Q: What does transition-state theory on HSE06-D3(BJ)//r2SCAN+rVV10 give for the reaction [C2H2N3]* + MoO2Cl2 → Cl* + [C2H2N3]MoO2Cl at a full inhibitor layer of 1,2,4-triazole (bound by triazole + OH* → C2H2N3* + H2O; 3.4 per nm²) on amorphous SiO2 surface bearing 4.1 OH groups per nm² (10 Pa gas pressure, 1.45 nm² cell) (remark: not checked against measurements; from a constrained structure, not a true saddle; one patch of a glass that a learned potential made; the slab has a lower form; with estimated vibrations)?
A: The log10 of the net rate per site in s⁻¹, ignoring competing reactions (250 °C) is -7.5, the log10 of the net rate per site in s⁻¹, ignoring competing reactions (400 °C) is -5.9 and the log10 of the net rate per site in s⁻¹, ignoring competing reactions (550 °C) is -4.8.

Task: estimate the transition-state theory on HSE06-D3(BJ)//r2SCAN+rVV10 result for the reaction aniline → NHPh* + H* (by N-H scission, opening one of the surface's Si-N bonds) on β-Si3N4(0001) terminated with 6.0 Cl/nm² and 6.0 NH/nm² (10 Pa gas pressure, 1.50 nm² cell) (remark: r2SCAN+rVV10 missed its lab check on sticking probabilities; a higher saddle may lie on the way; the product can fall back, so it assumes a further step that takes 1 s; with estimated vibrations).
Answer: log10 of the net rate per site in s⁻¹, ignoring competing reactions (150 °C) -30.0, log10 of the net rate per site in s⁻¹, ignoring competing reactions (250 °C) -24.8, log10 of the net rate per site in s⁻¹, ignoring competing reactions (350 °C) -22.8 and log10 of the net rate per site in s⁻¹, ignoring competing reactions (450 °C) -21.6